Computed values

formula	system	theory	remark	result
regular Si-Si bond near the SiO₂/Si₀.₅Ge₀.₅(001) interface with Si₀.₅Ge₀.₅ strained to Si	1.6 Å into the Si0.5Ge0.5 from interface 1, total charge 0, reaction: among the atoms of Si-Si + H2O, a step that breaks Si-Si and O-H and forms Si-O, Si-H and Si-O	HSE06 hybrid DFT	one path at one site in one model; a more direct path may be much lower; not checked against measurements	Ea,fwd 2.54 eV; activation energy for the reverse reaction, Ea,r 2.21 eV
Si-N bond scission by aqueous HCl in Si(NH₂)₃-NH₂ (a model cluster for Si3N4)	reactants plus 3 explicit H2O, preformed etchant complex conc. 1 M, direct non-adduct route	ωB97M-V/C-PCM//B3LYP-D4	this method missed its lab check	reactant-complex free energy at 25 °C, referenced to the free reactants -41.5 kJ mol⁻¹; free energy of activation (ΔG‡) measured from the separate reactants for replacing the Si-N bond with Si-Cl at 25 °C 17.6 kJ mol⁻¹; ΔG of the product complex vs. separated reactants (25 °C) -60.2 kJ mol⁻¹